DFT results

compound & symmetry & system & functional & theoretical band gap [eV] \\
\hline
ReMoB$_{4}$ & Cm, #8 & - & TM & 0.0 \\
SrCa$_{4}$Mg & - & (110) surface slab, thickness ≈ 8 Å, indices referred to the ordered cell, Ba substituted for the outermost Ca & DFT-HSE06 & 0.0 \\